Simulation summary

We ran Boltzmann equation in r2SCAN+U on MnNi<sub>18</sub>O<sub>20</sub> (space group I4/mmm, No. 139) and found that its r2SCAN+U BTE mode-averaged phonon linewidth normalized by frequency at 300 K is 1.40 %.
We ran Boltzmann equation in r2SCAN+U on O3-lithium chromium oxide (temperature: 300) and found that its r2SCAN+U BTE mode-averaged phonon linewidth normalized by frequency at 300 K is 2.35 % and its relative contribution of phonon coherences to the lattice thermal conductivity at 300 K (BTE, r2SCAN+U) is 1.56 %.
We ran Boltzmann equation in r2SCAN+U on Zn3Mo2O9 (space group P21/m) and found that its r2SCAN+U BTE mode-averaged phonon linewidth normalized by frequency at 300 K is 9.40 %.
We ran Boltzmann equation in r2SCAN+U on monoclinic sodium nickelate (temperature: 300, grain: 1) and found that its r2SCAN+U BTE mode-averaged phonon linewidth normalized by frequency at 300 K is 1.60 % and its relative contribution of phonon coherences to the lattice thermal conductivity at 300 K (BTE, r2SCAN+U) is 1.00 %.